Computed values

Compound & Space group & Case & Functional & Remark & Result \\
\hline
Zn$_{2}$Si$_{2}$AsP$_{3}$ & #5 & C$_{P}$, 2b site (0, 0.74, 0.5) & HSE & - & acceptor ionization energy (0/1-) 0.04 eV; charge-state transition level (0/1-) under the CBM 1.86 eV \\
IGZO (InGaZnO$_{4}$) & #10 & N$_{O}$-Vac$_{Zn}$ pair, chemically ordered alloy & PBE0 & the host may rearrange around N_O–v_Zn(+1); N_O–v_Zn can rearrange into a lower defect & charge-state transition level (1+/2-) referenced to the VBM 2.62 eV \\
GaAlO3 & R32 & Ga vacancy & r2SCAN with HSE06 band edges & - & charge-state transition level (2-/3-) referenced to the VBM 2.81 eV; charge-state transition level (2-/3-) under the CBM 3.21 eV \\
Hf$_{3}$O$_{3}$N$_{2}$ & #63 & H$_{i}$ & HSE & further charges may be stable & charge-state transition level (1+/1-) referenced to the VBM 2.93 eV; charge-state transition level (1+/1-) under the CBM 1.65 eV \\
In$_{4}$CdAs$_{4}$S & #160 & Mg$_{In}$, Wyckoff site 3a, x = 0, y = 0, z = 0.4 & r2SCAN+rVV10 with HSE06 band edges & - & acceptor ionization energy (0/1-) 0.04 eV; charge-state transition level (0/1-) under the CBM 0.44 eV \\
Ba2GaNbO6 & Fm-3m & O vacancy & DD-RSH-CAM & - & charge-state transition level (1-/2-) referenced to the VBM 4.99 eV; charge-state transition level (1-/2-) under the CBM 0.84 eV \\
ZrLu$_{2}$O$_{5}$ & #63 & Zr$_{i}$ & DD-RSH-CAM & - & charge-state transition level (1+/0) referenced to the VBM 6.14 eV; donor ionization energy (1+/0) 1.22 eV; acceptor ionization energy (0/1-) 6.75 eV; charge-state transition level (0/1-) under the CBM 0.61 eV; charge-state transition level (1-/2-) referenced to the VBM 6.98 eV; charge-state transition level (1-/2-) under the CBM 0.38 eV \\
CdSbS$_{2}$Cl & #62 & Cl$_{S}$, crystallographic site 4c, frac. coords. [0.24, 0.25, 0.33] & r2SCAN with HSE06 band edges & - & charge-state transition level (1+/1-) referenced to the VBM 2.04 eV; charge-state transition level (1+/1-) under the CBM 0.37 eV \\